HSE06 ΔSCF on r²SCAN+rVV10 geometries predicts that an F atom (bonded to Hf of the surface) of reacted ClF3 (split into ClF (on O) and 2 × F (on Hf)) on bare monoclinic HfO2(-111) (coverage 0.76 per nm²) (remark: not checked against measurements; other products may be lower) has a core-level F 1s binding-energy shift (relative to F bonded to Cl in gaseous ClF3, the mean over its unlike such atoms) of -3.40 eV.
DD-PBE0 on r²SCAN geometries gives Cd interstitial in hydrogenated amorphous silicon nitride (a-SiN:H, 20 at.% H) (charge 0, mean over cells) (remark: not checked against measurements; the glass is a bond-switching model; a lower path may be missing) a barrier to migrate 10 Å from its lowest site of 2.69 eV.
transition-state theory on rev-vdW-DF2//r²SCAN+rVV10 gives the reaction O-H* + Hf(MeCp)2Me(OMe) → O-Hf(MeCp)2Me* + MeOH (Hf(MeCp)2Me(OMe) = methoxo(methyl)bis(methylcyclopentadienyl)hafnium) at a full inhibitor layer of trimethoxy(propyl)silane (bound by Si(nPr)(OMe)3 + H* → SiC5H13O2* + CH4O; 2.8 per nm²) on amorphous SiO2 surface with an OH density of 4.1 nm⁻² (1.45 nm² cell, gas at 10 Pa) (remark: not checked against measurements; from a constrained structure, not a true saddle; one patch of a glass that a learned potential made; the slab has a lower form; with estimated vibrations) a log10 of the rate constant of the reaction from the adsorbed state in s⁻¹ (250 °C) of -34.1.
RPBE//rev-vdW-DF2 predicts that CF3CO* dissociation to CF2CO* + F* at the (211) surface of rhodium has an activation barrier from the adsorbed reactant of 1.29 eV.